intermetallic TiCu₃ (No. 59), -3% axial strain along [010] at fixed cross-section | AM05 | density of states within about 0.2 eV of the Fermi level 0.666 states/eV per atom
niobium iridium silicide (NbIrSi) (No. 216) | optB88-vdW | hole mass (harmonic mean over directions) 0.376 m_e | shear modulus (Hill average) 80.34 GPa | Young's modulus (Hill average) 212.7 GPa | elastic constant C11 285.3 GPa | elastic constant C12 159.7 GPa
In₂TeS₄ (No. 12), -2.25% (001) biaxial strain | r²SCAN+D3(BJ) | volume 25.4 Å³ per atom
Co2AlGe2 (P-3m1), +1% biaxial strain in the (0001) plane | PET-OMat-S (machine-learned potential) (remark: without LO-TO splitting) | highest zone-center phonon frequency 328 cm⁻¹
magnesium hafnium carbide (MgHf₂C) (No. 194) | PBEsol | volume 17.9 Å³ per atom
InAl₃Sb₂P₂ (No. 156) | r2SCAN | density 3.985 g/cm³ | mean distance to the nearest neighbour 2.477 Å | lattice constant a 4.183 Å | lattice constant c 13.79 Å | mean distance from the Sb site to its 4 nearest neighbours 2.647 Å
intermetallic NbVW (No. 107) | r²SCAN+rVV10 | density of states within about 0.2 eV of the Fermi level 1.044 states/eV per atom | mean Fermi velocity 4.485 10⁵ m/s
1:2 ordered perovskite Ba₃CaTa₂O₉, under +3% shear between [1-100] and [11-20] | r2SCAN | lowest optical phonon at the zone centre (negative if imaginary) 54.62 cm⁻¹ | mean electronic relative permittivity 4.211 | long-wavelength refractive index (mean over directions) 2.052
2H-WTe₂ (No. 194), +1.6% uniaxial strain parallel to [0001] | vdW-DF-cx | energy relative to the unstrained cell 1.335 meV/atom | uniaxial stress, positive in tension 0.983 GPa
intermetallic MgNbIrZn (No. 216) | r2SCAN | volume 15.6 Å³ per atom
sodium bismuth fluoride (NaBiF₄) (No. 123) | PBEsol | mean electronic relative permittivity 2.825 | long-wavelength refractive index (mean over directions) 1.681 | birefringence (extraordinary less ordinary index) -0.178
In₂BiPO₈ (No. 71) | PBEsol | volume 11.7 Å³ per atom
intermetallic NiAl₄ (No. 166) | PBEsol | lowest optical phonon at the zone centre (negative if imaginary) 93.20 cm⁻¹
intermetallic Mn₂CoIn (No. 216), biaxially strained by -1.5% in the (111) plane, cell otherwise fixed | r2SCAN (remark: not the ground state) | density of states within about 0.2 eV of the Fermi level 0.645 states/eV per atom | mean Fermi velocity 3.502 10⁵ m/s | spin polarisation near the Fermi level -37.31 % | largest spin moment on one atom 3.749 μB | energy relative to the unstrained cell 4.683 meV/atom | mean in-plane stress, positive in tension -4.040 GPa
AlGa2BSb3As (Pm) | r2SCAN | density 5.227 g/cm³ | mean distance to the nearest neighbour 2.393 Å | lattice constant a 6.735 Å | lattice constant b 4.069 Å | lattice constant c 7.158 Å | β of the conventional cell 90.10 °
titanium aluminum hydride (TiAlH₆) (No. 148) | BEEF-vdW (remark: doubtful: it relaxed to a cell whose proportions differ from the given one's by over 8%) | formation energy 0.14 eV per atom
AuIn₃P₂Te₂ (No. 115) | r2SCAN | formation energy -0.31 eV per atom
intermetallic Ca₂MgAu (No. 65) | MS0 | volume 27.4 Å³ per atom
K₄SeSO₆ (No. 156), -1% (0001) biaxial strain | r²SCAN+D3(BJ) | volume 17.8 Å³ per atom
Fr₆H₂BrCl₃ (No. 8) | PBE0+SOC | calculated band gap 4.27 eV
Ba₃OS₂ (No. 164) | PBEsol | volume 27.5 Å³ per atom
ZnSiF₆ (No. 225) | AFQMC | cohesive energy 4.504 eV/atom
intermetallic BaAgAuGa₂ (No. 44) | PET-OMat-S (machine-learned potential) | shear modulus (Hill average) 14.46 GPa | Young's modulus (Hill average) 39.73 GPa | Poisson's ratio (Hill average) 0.374 | longitudinal speed of sound in a polycrystal 2.994 km/s | transverse speed of sound in a polycrystal 1.344 km/s | elastic Debye temperature 156.2 K
rock-salt SrO (No. 225) | HSE06 (remark: doubtful: it includes the strain energy of another functional's geometry) | formation energy -2.80 eV per atom [measured: formation enthalpy -589.1 kJ/mol (298 K)]
intermetallic NiCu (No. 166) | PBEsol | formation energy 0.01 eV per atom
Ba2N2F (C2/c), -1% biaxial strain in the (001) plane | PET-MAD-S 1.6 (machine-learned potential) | volume 21.0 Å³ per atom
AgInCl4 (I-4), at 3 GPa | HISS+SOC | lowest optical phonon at the zone centre (negative if imaginary) 33.33 cm⁻¹
K2OsO2Br3Cl (Fmm2) | PBEsol | highest zone-centre vibration of the computed cell 919.9 cm⁻¹
titanium gallium sulfide (Ti₂GaS) (No. 160) | PBEsol | formation energy -0.94 eV per atom
TaCu2 (I4/mmm) | HSEsol | lowest optical phonon at the zone centre (negative if imaginary) 143.7 cm⁻¹
zinc zirconium oxide (ZnZrO₃) (No. 161) | r2SCAN | volume 11.7 Å³ per atom
potassium strontium cadmium sulfide (K₂SrCd₂S₄) (No. 12) | N12-SX | calculated band gap 2.79 eV